Simulation summary

| compound | system | method | remark | result |
|---|---|---|---|---|
| Ru(0001) (clean surface) | reaction Hf(NMe2)4 → C8H23HfN4* + H* (by C-H scission; Hf(NMe2)4 = tetrakis(dimethylamido)hafnium) at a full inhibitor layer of pentanenitrile (bound by BuCN → C5H8N* + ½ H2; 2.5 per nm²), less one molecule per cell,, supercell area 1.57 nm², p_gas = 10 Pa | transition-state theory on optB88-vdW//r2SCAN+rVV10 | not checked against measurements; a higher saddle may lie on the way; an unconfirmed saddle; with estimated vibrations | Arrhenius activation energy of the reaction from the adsorbed state (250 °C) 0.50 eV; log10 of the rate constant of the reaction from the adsorbed state in s⁻¹ (250 °C) 8.3; log10 of the reaction probability per collision (250 °C) 0.0 |
| W(110) (clean surface) | (cyclopentadienyl)tris(dimethylamido)zirconium adsorbed on a full inhibitor layer of butanethiol (bound by BuSH → C4H9S* + ½ H2; 6.1 per nm²), less one molecule per cell,, lateral cell area: 1.48 nm² | rev-vdW-DF2//r2SCAN+rVV10 | not checked against measurements; the reference layer relaxed to a lower form | molecular adsorption energy (negative if bound) -0.55 eV |
| Cu(111) (clean surface) | reaction HfCl4 → HfCl3* + Cl* at a full inhibitor layer of butanoic acid (bound by nPrCOOH → C4H7O2* + ½ H2; 6.1 per nm²), less one molecule per cell,, supercell area 1.48 nm², p_gas = 10 Pa | transition-state theory on optB88-vdW//r2SCAN+rVV10 | not checked against measurements; from a constrained structure, not a true saddle; the inhibitors move aside, over an unknown barrier; the top may be a constrained point on the way into the layer; with estimated vibrations | Arrhenius activation energy of the reaction from the adsorbed state (250 °C) 0.86 eV; log10 of the rate constant of the reaction from the adsorbed state in s⁻¹ (250 °C) 3.8; log10 of the reverse rate constant in s⁻¹ (250 °C) -5.5; log10 of the reaction probability per collision (250 °C) -9.4 |
| amorphous Al2O3 with 7.2 OH per nm² | reaction O-H* + GaCl3 → O-GaCl2* + HCl at a full inhibitor layer of aniline (bound by aniline + OH* → C6H6N* + H2O; 4.5 per nm²), less one molecule per cell,, 1.11 nm² cell | HSE06-D3(BJ)//r2SCAN+rVV10 | not checked against measurements; one patch of a glass that a learned potential made; the slab has a lower form | transition-state energy (relative to the separated reactants) -0.43 eV; activation barrier (from the adsorbed state) 0.82 eV; shift of the transition-state energy by the inhibitor (inhibited less uninhibited surface, each at its best site) 0.56 eV; reaction energy (from the separated reactants to the adsorbed products) -0.81 eV; reaction energy (from the separated reactants to the separated products) -0.39 eV |
| (0001)-oriented hexagonal La2O3 with a hydroxyl-terminated surface carrying 10.0 OH sites per nm² | reaction HfCp(NMe2)3 → Hf(C5H5)(NMe2)2* + NMe2* (HfCp(NMe2)3 = (cyclopentadienyl)tris(dimethylamido)hafnium), lateral cell area: 1.20 nm² | HSE06-D3(BJ)//r2SCAN+rVV10 | not checked against measurements; the slab has a lower form; the surface has many forms, and lower ones may exist | reaction energy (from the separated reactants to the adsorbed products) -2.38 eV |
| Pt(111) (clean surface) | MoCl5 adsorbed on a full inhibitor layer of pyridine (bound by pyridine → C5H4N* + ½ H2; 4.2 per nm²), supercell area 1.67 nm², p_gas = 10 Pa | transition-state theory on optB88-vdW//r2SCAN+rVV10 | not checked against measurements; each molecule is taken to wait as the bound ion; the adsorbed precursor is ionized, so this holds only at about one per cell; with estimated vibrations | log10 of the equilibrium fractional coverage by the intact molecule, ignoring reactions (400 °C) 0.0 |
| non-crystalline HfO2 with 6.7 surface OH groups per square nanometer | reaction O-[C6H15Si]* + HfCl4 → O-HfCl3* + [C6H15Si]Cl at a full inhibitor layer of butyl(dimethylamino)dimethylsilane (bound by SiMe2(nBu)(NMe2) + H* → SiC6H15* + C2H7N; 2.5 per nm²), lateral cell area: 1.19 nm² | optB88-vdW//r2SCAN+rVV10 | not checked against measurements; one patch of a glass that a learned potential made | transition-state energy (relative to the separated reactants) 1.48 eV; activation barrier (from the adsorbed state) 2.18 eV; reaction energy (from the separated reactants to the adsorbed products) -0.58 eV; reaction energy (from the separated reactants to the separated products) -0.08 eV |
| pristine Si(100) with tilted dimers in a p(2×2) arrangement | reaction SiCl4 → SiCl3* + Cl*, supercell area 1.18 nm², p_gas = 10 Pa | transition-state theory on HSE06-D3(BJ)//r2SCAN+rVV10 | r2SCAN+rVV10 missed its lab check on sticking probabilities; a lower path may exist; the path was followed in a higher electronic state | Arrhenius activation energy of the reaction from the adsorbed state (250 °C) 0.34 eV |
| non-crystalline SiO2 with 4.1 surface OH groups per square nanometer | reaction [C8H18O3P]* + Mo(CO)6 → [C8H18O3P]Mo(CO)5* + CO at a full inhibitor layer of octylphosphonic acid (bound by OctPO3H2 + OH* → PC8H18O3* + H2O; 4.1 per nm²), less one molecule per cell,, supercell area 1.45 nm², p_gas = 10 Pa | transition-state theory on HSE06-D3(BJ)//r2SCAN+rVV10 | not checked against measurements; an unconfirmed saddle; one patch of a glass that a learned potential made; the reference layer relaxed to a lower form; the separated products may be too high; the slab has a lower form; with estimated vibrations | log10 of the net rate per site in s⁻¹, ignoring competing reactions (150 °C) -19.8; log10 of the net rate per site in s⁻¹, ignoring competing reactions (250 °C) -16.1; log10 of the net rate per site in s⁻¹, ignoring competing reactions (350 °C) -13.6 |
| TiN (100), bare | reaction [C7H8N]* + Ru(tmm)(CO)3 → [C7H8N]Ru(tmm)(CO)2* + CO (Ru(tmm)(CO)3 = tricarbonyl(trimethylenemethane)ruthenium) at a full inhibitor layer of p-toluidine (bound by toluidine → C7H8N* + ½ H2; 5.6 per nm²), less one molecule per cell,, lateral cell area: 1.78 nm² | optB88-vdW//r2SCAN+rVV10 | not checked against measurements; from a constrained structure, not a true saddle; its electronic state is in doubt | activation barrier (from the adsorbed state) 9.33 eV |
| amorphous TiO2 with adsorbed O-MoO2(acac)* (OH density 4.1 per nm²) from the reaction of MoO2(acac)2 with O-H* that releases acetylacetone | reaction MoO2(acac)* + H2 → MoHO2* + Hacac, lateral cell area: 1.46 nm² | ωB97M-V//r2SCAN+rVV10 | not checked against measurements; a higher saddle may lie on the way; one patch of a glass that a learned potential made; the precursor's own reaction is doubtful | activation barrier (from the adsorbed state) 1.75 eV; transition-state energy (relative to the separated reactants) 1.61 eV |
| H-covered Co(0001) (1 ML, fcc sites) | reaction MoO2Cl2 → MoO2Cl* + Cl*, lateral cell area: 0.84 nm² | RPBE//r2SCAN+rVV10 | not checked against measurements | reaction energy (from the separated reactants to the adsorbed products) 2.14 eV |